First-principles data

Q: What does DFT (LDA) give for a freestanding sheet of ZnPbTe2 (R3m) (3 layers thick)?
A: The theoretical band gap is 0.72 eV.

Task: estimate the WC result for Bi3Te4 (Cmmm).
Answer: theoretical band gap 0.00 eV

Task: estimate the SCAN result for chalcopyrite InAgSe2(110) surface (film thickness 8.6 Å).
Answer: theoretical band gap 1.38 eV
Experiment gives bulk InAgSe2 (chalcopyrite, I-42d) a band gap of 1.24 eV.

Q: What does hybrid DFT (HSE06) give for a (010) surface slab of Al2Ga3NP4 (~8 Å thick, indexed on the ordered crystal's axes, outermost P replaced by As)?
A: The theoretical band gap is 2.17 eV.

Q: What does SOGGA give for Zn3PdPt2Zr3(10-10) surface (P-62m) (film thickness 12.4 Å)?
A: The theoretical band gap is 0.00 eV.

Task: estimate the PBEsol+SOC result for In4CuMn3 (I4/mmm) (remark: not the ground state).
Answer: theoretical band gap 0.00 eV

Task: estimate the WC result for Hg2CdS3 (I-4m2).
Answer: theoretical band gap 0.00 eV

Q: What does sX-LDA give for the (001) surface of BaTeO4 (P21/c) (6.8 Å film)?
A: The theoretical band gap is 4.17 eV.

Task: estimate the DFT-PBEsol result for TlSmS2 (R-3m).
Answer: theoretical band gap 0.00 eV

Q: What does hybrid DFT (HSE06) give for SrSnS2 (Pmn21)?
A: The theoretical band gap is 0.92 eV.

Task: estimate the hybrid DFT (HSE06) result for AuTi4C2Sb (P-6m2).
Answer: theoretical band gap 0.00 eV

Task: estimate the AM05 result for Sc2Ge2O7 (P2_1/c).
Answer: theoretical band gap 4.15 eV